Calculated properties

Crystal & Space group & Functional & Remark & Volume expansion upon Li insertion [%] & Average open-circuit voltage (OCV) for Li insertion [V] & Mean binding energy of lithium in the interstices [eV per atom] & Number of Li atoms inserted per formula unit & ΔE vs. competing phases (Li-filled host) [meV atom⁻¹] \\
\hline
AgNiCo3O8 & C2/m & r²SCAN+U & - & -2.7 & 4.06 & 4.06 & 1 & 91 \\
zircon-type SmCrO4 & - & r²SCAN+U & 4f levels left out & 5.8 & 2.49 & 2.49 & 1 & 92 \\